* monoclinic Ga4N3P in Cm: PBEsol Debye characteristic temperature from elastic data 528.5 K